compound  system  method  remark  log10 of the uptake rate on W(110) over that on Si3N4 (150 °C)
bare W(110) versus amorphous Si3N4 with 4.3 NH2 and 4.3 NH per nm²  initial uptake of bis(ethylbenzene)molybdenum after the inhibitor trimethoxy(propyl)silane (100 Pa; a full layer wherever it stays), precursor at 10 Pa  transition-state theory on r2SCAN+rVV10 (no better than guessing on published processes)  this method missed its lab check on sticking probabilities; first steps on ideal surfaces, not a film's selectivity; one patch of a glass that a learned potential made; the slab has a lower form; this approach missed its lab check on selectivity  -2.4